Computed values

Q: What does HSE06 ΔSCF on r2SCAN geometries give for an In atom (with a share of the trapped electrons; neighbours O at 2.07, 2.15, 2.23 and 2.28 Å; nearest metal In at 2.83 Å; 3.31 Å from the defect) at interstitial H (charge -1; as a hydroxyl; nearest metals In at 2.6 Å, In at 3.0 Å, In at 3.0 Å, In at 3.3 Å and In at 3.3 Å) in amorphous In-Zn-O with In:Zn = 5:1 (remark: not checked against measurements; a learned potential made the glass; the structure isn't a minimum in HSE06; it may ionize in a larger cell; metals trap two of the electrons, and in HSE06 such forms are almost never as stable as charge +1; includes a lasting rearrangement of the glass; without the cell's charged background, about 0.2 eV higher per unit of positive charge)?
A: The In 3d chemical shift in binding energy, referenced to the average of all In sites in the defect-free film is -0.31 eV.

Q: What does HSE06 ΔSCF on r2SCAN geometries give for an In atom (with a share of the trapped electrons; neighbours O at 2.07, 2.10, 2.11 and 2.54 Å; nearest metal Ga at 2.67 Å; 1.87 Å from the defect) at an O vacancy holding one H (charge -1; as H on metal; the missing O was bonded to 3 In and 1 Ga; nearest metals Ga at 1.7 Å, In at 1.9 Å, In at 2.4 Å, In at 2.5 Å and In at 3.6 Å) in amorphous In-Ga-O with In:Ga = 3:1 (remark: not checked against measurements; a learned potential made the glass; it may ionize in a larger cell; metals trap two of the electrons, and in HSE06 such forms are almost never as stable as charge +1; without the cell's charged background, about 0.2 eV higher per unit of positive charge)?
A: The In 3d chemical shift in binding energy, referenced to the average of all In sites in the defect-free film is -0.46 eV.